formula, space group, case, theory, remark, result
"BF3/O-terminated TiN(111), O filling the next N layer, one in three O bearing H", -, "molecular adsorption, coverage 1.08 nm⁻²", r2SCAN+rVV10, an idealized termination, "surface deformation energy 0.43 eV; adsorbate preparation energy 1.77 eV; adsorbate-slab interaction energy, excluding deformation energies -3.69 eV; nonlocal dispersion component of E_ads -0.25 eV; ΔZPE of adsorption 0.03 eV; maximum harmonic frequency of the adsorbate 1093 cm-1"
bixbyite In2O3, Ia-3, "F on O's site next to N on O's site, charge +1, spin 1/2, about C1 symmetry, nucleus: O with 4 In at 2.11 to 2.26 Å, 2.91 Å from the atom with the most spin", DFT-HSE06, -, principal component of A(¹⁷O) with the smallest absolute value -0.35 MHz; ¹⁷O A-tensor eigenvalue of intermediate magnitude -1.00 MHz; oxygen-17 hyperfine interaction tensor eigenvalue farthest from zero -21.9 MHz; core correction A_1c to the ¹⁷O Fermi-contact hyperfine coupling 5.63 MHz
GaSb-I, -, H incorporated on the Sb sublattice, r2SCAN+rVV10, -, hydrogen Bader net charge at a total defect charge of +2 -0.38 e; hydrogen Bader net charge at a total defect charge of 0 -0.35 e; hydrogen Bader net charge at a total defect charge of -2 -0.44 e
"amorphous MoO3 with an OH density of 4.1 nm⁻², as a model of native Mo oxide", -, "reaction Ru(tmm)(CO)3 → Ru(tmm)(CO)2* + CO (Ru(tmm)(CO)3 = tricarbonyl(trimethylenemethane)ruthenium) at a full inhibitor layer of acetic acid (bound by AcOH + OH* → C2H3O2* + H2O; 4.1 per nm²), less one molecule per cell,, 1.46 nm² supercell", rev-vdW-DF2//r2SCAN+rVV10, "not checked against measurements; a structure isn't fully relaxed; from a constrained structure, not a true saddle; one patch of a glass that a learned potential made; the reference layer relaxed to a lower form", "TS energy relative to separated reactants 1.27 eV; reaction barrier from the adsorbed state 1.75 eV; TS energy on the inhibited surface relative to that on the uninhibited surface, each at its best site 0.06 eV"